First-principles data

[HSE06 hybrid DFT] MgMnGa4Se8 (space group P-4, no. 81), (102) surface plane, MnGa2Se3 termination above Se, from the bulk band edges: valence band maximum below the vacuum level = 6.69 eV
[HSE06 hybrid DFT] Cs2KVF6 (space group R-3m, no. 166), (10-11) surface plane, a half-occupied layer of K termination above Cs, from the bulk band edges: valence band maximum below the vacuum level = 3.83 eV
[HSE06 hybrid DFT] C4H4BrCsN2O3 (space group P21/c), (100) surface, ending in Br over CsO, from the bulk band edges: valence band maximum below the vacuum level = 6.58 eV
[HSE06 hybrid DFT] Te3SeO8 (space group P-1, no. 2), (101) surface plane, O termination above O, Se, O, Te (out of Te2O), TeO (out of Te2O), 2 O, O, O and Te, from the bulk band edges: valence band maximum below the vacuum level = 7.04 eV
[r2SCAN meta-GGA] Sr7Zr(BO3)6 (space group R-3, no. 148), (31-42) surface plane, 2 O termination above O, from the bulk band edges: valence band maximum below the vacuum level = 5.84 eV
[HSE06 hybrid DFT] YBiO3 (space group Pnma, no. 62), (001) surface plane, 2 O termination above O, from the bulk band edges: valence band maximum below the vacuum level = 5.25 eV
[r²SCAN+rVV10] CsBrF (space group I4/mmm, no. 139), (101) surface plane, Cs termination above F, from the bulk band edges: valence band maximum below the vacuum level = 5.62 eV
[r2SCAN meta-GGA] Ba4RhO6 (space group R-3c, no. 167), (10-11) surface plane, a half-occupied layer of Rh termination above 2 O, from the bulk band edges: valence band maximum below the vacuum level = 3.71 eV
[HSE06 hybrid DFT] Ca2MgMoO6 (space group P2_1/c, no. 14), (001) surface plane, Ca2O2 termination above 2 O, from the bulk band edges: valence band maximum below the vacuum level = 6.05 eV
[HSE06 hybrid DFT] Cr4GeS8 (space group F-43m, no. 216), (100) surface plane, 2 S termination above 2 S and 2 Cr, from the bulk band edges: valence band maximum below the vacuum level = 6.28 eV
[r2SCAN meta-GGA] BaSi2O5 (space group Pnma), (100) surface, ending in Ba over 2 O, from the bulk band edges: valence band maximum below the vacuum level = 5.22 eV
[r²SCAN+U] Mn2VO3(PO4) (space group Cm, no. 8), (010) surface plane, Mn termination above O, from the bulk band edges: valence band maximum below the vacuum level = 5.57 eV
[r²SCAN+rVV10] ordered Ba0.75Sr0.25S (space group P4/mmm, no. 123), (110) surface plane, Ba3SrS4 termination above Ba3SrS4, from the bulk band edges: valence band maximum below the vacuum level = 4.65 eV
[HSE06 hybrid DFT] Ga2GeO4 (space group Ama2), (010) surface, ending in 2 Ga over 3 O, from the bulk band edges: valence band maximum below the vacuum level = 6.84 eV
[r²SCAN+rVV10] Ba2GeAs2 (space group P2_1/c, no. 14), (010) surface plane, Ba termination above Ba and 2 As, from the bulk band edges: valence band maximum below the vacuum level = 2.69 eV
[HSE06 hybrid DFT] SrMoAsO6 (space group P312, no. 149), (10-10) surface plane, 2 O termination above Sr, from the bulk band edges: valence band maximum below the vacuum level = 4.43 eV